DFT-r2SCAN run on BaGa4AmO8 (space group Imm2, orthorhombic) finished: absolute local spin moment on Am including SOC = 5.92 μ_B
r²SCAN+rVV10 run on Rb3NpSb3Se8 (space group R-3m) finished: absolute local spin moment on Np including SOC = 2.91 μ_B
DFT-r2SCAN run on YTiIr2 (space group Fm-3m) finished: absolute local spin moment on Ir including SOC = 0.00 μ_B, total spin moment (SOC included) = 0.00 μB per formula unit
DFT-r2SCAN run on Y2Sc3Pt2 (space group C2/m, monoclinic) finished: absolute local spin moment on Y including SOC = 0.18 μ_B, absolute local spin moment on Sc including SOC = 0.14 μ_B, total spin moment (SOC included) = 1.97 μB per formula unit
r²SCAN+rVV10 run on LiPuCl6 (space group P-31m, trigonal) finished: absolute local spin moment on Pu including SOC = 2.95 μ_B
DFT-r2SCAN run on KAg2SnF8 (space group P2/m, monoclinic) finished: absolute local spin moment on Ag including SOC = 0.28 μ_B
r²SCAN+rVV10 run on MgSc2I6 (space group C2/m, monoclinic) finished: absolute local spin moment on Sc including SOC = 0.62 μ_B
r²SCAN+U run on Zn2NiPaO6 (space group C2/c, monoclinic) finished: absolute local spin moment on Ni including SOC = 1.15 μ_B, total spin moment (SOC included) = 1.02 μB per formula unit